Calculations on HfCl4 adsorbed on a full inhibitor layer of tris(dimethylamino)(methyl)silane (bound by SiMe(NMe2)3 → SiC5H15N2* + C2H6N*; 1.3 per nm²), less one molecule per cell, on bare W(110) surface (1.48 nm² supercell, gas pressure 10 Pa) with transition-state theory on rev-vdW-DF2//r2SCAN+rVV10 (remark: not checked against measurements; with estimated vibrations) yield a log10 of the equilibrium fractional coverage by the intact molecule at 250 °C, ignoring reactions of 0.0.